First-principles data

## chalcopyrite zinc silicon diarsenide, free carriers (electrons)
PBEsol on HSE06 bands+SOC results
remark: The power factor isn't converged with the carriers' mesh of wavevectors
transport effective mass along the a axis at 300 K: 0.30 m₀
inertial (conductivity) effective mass parallel to c at 300 K: 0.57 m₀